Computed values

monoclinic HfO2 [P21/c], Sr on Hf's site next to a vacancy of O, charge -1, spin 1/2, on the O site with 3 Hf at a mean 2.08 Å, about C1 symmetry by DD-PBE0 on HSE06 geometries -> net spin on all the Hf atoms 0.52 electrons, net spin on all the O atoms 0.31 electrons, net spin on all the Sr atoms 0.16 electrons